| Crystal | Symmetry | Theory | Density [g/cm³] | Mean distance to the nearest neighbour [Å] | Lattice constant a [Å] | Lattice constant c [Å] | Mean distance from the Nb site to its 12 nearest neighbours [Å] |
|---|---|---|---|---|---|---|---|
| NbCu3 | P4/mmm | r2SCAN meta-GGA | 8.944 | 2.544 | 2.667 | 7.399 | 2.749 |